r2SCAN predicts that Am2SiO4(CO3) in P-1 has a C–O nearest-neighbor distance of 1.27 Å, a Si–O nearest-neighbor distance of 1.62 Å and an Am–O nearest-neighbor distance of 2.36 Å. r2SCAN+SOC gives Sr$_{8}$AsP$_{3}$Cl$_{4}$ in R$\bar{3}$m an E$_{g}$ (r2SCAN+SOC) of 1.63 eV.